Calculated properties

formula; symmetry; system; functional; remark; result
ScAl; Pm-3m; dissolved Ir, rich limits set by the pure elements or spontaneous vacancies, ignoring other compounds; RPBE on r²SCAN geometries; "the same calculation in r2SCAN missed its lab check; this route is in doubt"; "equilibrium activation energy of diffusion by Al vacancies, from its most stable site (Sc-rich) 2.62 eV; equilibrium activation energy of diffusion by Al vacancies, from its most stable site (Al-rich) 3.49 eV"
RhAl; Pm-3m; dissolved K, rich limits set by the pure elements or spontaneous vacancies, ignoring other compounds; optB86b-vdW on r²SCAN geometries; "the same calculation in r2SCAN missed its lab check; this route is in doubt"; "equilibrium activation energy of diffusion by Al vacancies, from its most stable site (Rh-rich) 1.86 eV; equilibrium activation energy of diffusion by Al vacancies, from its most stable site (Al-rich) 3.65 eV"
OsAl; Pm-3m, No. 221; W solute, element-rich limits at μi = μi(pure element) or where a vacancy formation energy reaches zero, other compounds neglected; PBEsol on r²SCAN geometries; the same calculation in r2SCAN missed its lab check; "equilibrium activation energy of diffusion by Al vacancies, from its most stable site (Os-rich) 7.73 eV; equilibrium activation energy of diffusion by Al vacancies, from its most stable site (Al-rich) 8.43 eV"